hP12-WB2 [P63/mmc], C substituting for B (site 2 of 3), 1 in 32
functional: PBE
substitution energy: 2.94 eV

Zn2PBr [R3m, No. 160], As_P defect, (0001) biaxial strain ε∥ = +1% (ordered-cell indexing), 1 of 7 sublattice sites
functional: PBE
substitution energy: 0.20 eV

MgIn2HfO6 [P-3m1, No. 164], Bi_Mg defect, 1 out of 4
functional: r2SCAN
substitution energy: 3.16 eV

HgZnC2O6 [R-3, No. 148], Ag_Hg defect, 1 out of 4
functional: SevenNet-0 (machine-learned potential)
substitution energy: 0.54 eV

NbSiC2 [P3m1], P substituting for C (site 1 of 6), 1 in 18
functional: PBE
substitution energy: 0.08 eV

LuAl3 [P63/mmc, No. 194], Cd_Al defect, 1 out of 18
functional: r2SCAN
substitution energy: 0.54 eV

Ta2NbC3 [P-3m1, No. 164], Sn_Nb defect, 1 out of 4
functional: r²SCAN+SOC
remark: doubtful: it includes the strain energy of another functional's geometry
substitution energy: 5.80 eV

TaN [P-6m2], W substituting for Ta, under -2.4% of biaxial strain in the (0001) plane, 1 in 18
functional: r²SCAN+SOC
substitution energy: 1.89 eV